Calculated properties

When Y-doped, O-deficient tetragonal ZrO2 (P42/nmc) with Y on 6.25% of cation sites and compensating vacancies on 1.56% of O sites (coherent with the (111) plane of the polar phase at -2% biaxial strain, in its own most stable orientation, one SQS supercell (Zr30Y2O63)) is calculated with DFT (LDA) (remark: the same calculation in r2SCAN+rVV10 missed its lab check), the energy referenced to the polar Pca21 film is -38.8 meV per formula unit.